DFT results

Task: estimate the r²SCAN+rVV10 result for Cu(acac)2 adsorbed on hydroxylated α-Al2O3(0001), with 15.3 bridging OH per nm² (coverage 0.73 per nm², intact).
Answer: net Bader charge of the adsorbate 0.00 e, vacuum-level change caused by the adsorbate -0.08 eV and absolute Hirshfeld spin moment of the adsorbate 0.99 μB

Q: What does r²SCAN+rVV10 give for CF on an initially clean (110) surface of NiAl (coverage 1.08 per nm², intact) (remark: at best metastable, as a reacted form is lower in r2SCAN+rVV10)?
A: The net Bader charge of the adsorbate is -1.39 e, the Δφ upon adsorption is 0.20 eV and the absolute Hirshfeld spin moment of the adsorbate is 0.00 μB.

Q: What does r²SCAN+rVV10 give for PH3 on β-Si3N4(0001) with surface coverages of 6.0 OH/nm² and 6.0 NH/nm² (coverage 0.67 per nm², intact) (remark: the surface is metastable, as it has a lower form)?
A: The net Bader charge of the adsorbate is 0.04 e and the vacuum-level change caused by the adsorbate is -0.17 eV.

Task: estimate the rev-vdW-DF2 result for SiH2OH adsorbed on the Si-terminated (10-11) surface of hexagonal MoSi2 (remark: the surface itself rearranges; some starts fell apart, so it may be short-lived).
Answer: net Bader charge of the adsorbate -0.52 e, work function change upon adsorption at one adsorbate per 1.07 nm² -0.43 eV and maximum harmonic vibrational wavenumber of the adsorbate 3433 1/cm

Q: What does r²SCAN+rVV10 give for HCOOH adsorbed on α-cristobalite SiO2(101) with 4.9 F per nm² (coverage 0.61 per nm², intact)?
A: The net Bader charge of the adsorbate is 0.01 e and the vacuum-level change caused by the adsorbate is -0.22 eV.

Q: What does rev-vdW-DF2 give for CH3C(C)NCCH adsorbed on the Co/Si termination of CoSi(100)?
A: The net Bader charge of the adsorbate is -2.25 e, the work function change upon adsorption at one adsorbate per 1.17 nm² is -0.33 eV and the maximum harmonic vibrational wavenumber of the adsorbate is 3045 1/cm.

Task: estimate the rev-vdW-DF2 result for HCOO adsorbed on Br-precovered Mo(110) with 5.3 Br atoms per nm² (1.12 nm² cell) (remark: the layer rearranges into a higher form than its reference, and a lower one may exist).
Answer: net Bader charge of the adsorbate -0.70 e, work function shift upon adsorption -0.21 eV and maximum harmonic vibrational wavenumber of the adsorbate 2976 1/cm

Task: estimate the r²SCAN+rVV10 result for SiCl4 on bare C54-phase TiSi2(001) (coverage 0.64 per nm², intact) (remark: the thin slab distorts; the surface is metastable, as it has a lower form; at best metastable, as a reacted form is lower in r2SCAN+rVV10).
Answer: net Bader charge of the adsorbate -0.10 e and Δφ upon adsorption -0.37 eV